DFT results

At the DFT (PBEsol) level, the Al_Si defect in Ge4Si (No. 166) (1-in-14 replacement) (remark: doubtful) shows a substitutional energy of 0.13 eV. At the DFT (PBE) level, the O_N defect (next to 1 B) in GaAlB2N4 (No. 156) (1-in-16 replacement) (remark: doubtful: it includes the strain energy of another functional's geometry) shows a substitutional energy of -1.11 eV. According to DFT (LDA), Te substituting for Br in SiPBr (Ima2) (1 in 10) (remark: doubtful: it includes the strain energy of another functional's geometry) has a substitutional energy of 1.22 eV. At the DFT (PBE) level, In substituting for Sn in SnGe2Te3 (Cm) (1 in 4) shows a substitutional energy of 0.11 eV. According to PET-OMat-S (machine-learned potential), the P_Sn defect in Sn3SiC4 (No. 215) (1-in-12 replacement) has a substitutional energy of -0.55 eV. At the DFT (LDA) level, the O_N defect (site 8 of 8) in Si5GeN8 (No. 9) (1-in-16 replacement) (remark: doubtful: it includes the strain energy of another functional's geometry) shows a substitutional energy of 0.91 eV. According to PET-OMat-S (machine-learned potential), Ga substituting for S in CsRbSCl6 (F-43m) (1 in 4) has a substitutional energy of -3.66 eV. According to DFT (PBE), Al substituting for Hg in defect chalcopyrite HgGa2S4 (I-4) (1 in 5) has a substitutional energy of -0.93 eV.